First-principles data

sapphire (Al2O3), pair made of hafnium replacing aluminum and nitrogen replacing oxygen, charge 0, C1 symmetry by HSE06 at r2SCAN's lattice (remark: the structure may be metastable in r2SCAN) -> interatomic distance d_N–Al from the defect N, averaged over 2 adjacent Al atoms 1.851 Å